First-principles data

r²SCAN+rVV10 gives Na2Tl2OBr2 (#139) an electron effective mass of 0.55 m_e.
r²SCAN gives TlPF6 (#148) an electron effective mass of 0.75 m_e.
r²SCAN+rVV10 gives C17H17NO (#4) an electron effective mass of 6.40 m_e.
r²SCAN gives Cs2LiInF6 (Fm-3m) an electron effective mass of 0.70 m_e.
r²SCAN+U predicts that the barium erbium nickel oxide BaEr2NiO5 (#71) has an electron effective mass of 0.75 m_e.
r²SCAN+rVV10 predicts that the rubidium thallium indium chloride Rb2TlInCl4 (#10) has an electron effective mass of 0.51 m_e.
r²SCAN+rVV10 gives PaI3Br (#12) an electron effective mass of 11.00 m_e.
r²SCAN+U predicts that ZnNiGe2O6 (#14) has an electron effective mass of 0.33 m_e.
r²SCAN+rVV10 predicts that Na5I4Cl (#139) has an electron effective mass of 0.33 m_e.
r²SCAN gives the gadolinium plutonium oxide Gd2PuO6 (#71) an electron effective mass of 2.30 m_e.
r²SCAN+rVV10 gives C9H14Br2N4 (#11) an electron effective mass of 5.40 m_e.
r²SCAN+rVV10 gives Na2Ni(CN)4·3H2O (#2) an electron effective mass of 1.50 m_e.
r²SCAN gives the lithium copper tantalum sulfide Li2CuTaS4 (#31) an electron effective mass of 1.80 m_e.
r²SCAN predicts that LiCuNp2O2Se2 (#115) has an electron effective mass of 3.20 m_e.
r²SCAN+U predicts that the magnesium zinc iron oxide Mg14ZnFeO16 (#47) has an electron effective mass of 0.41 m_e.
r²SCAN predicts that CsLaGe2O6 (#15) has an electron effective mass of 0.52 m_e.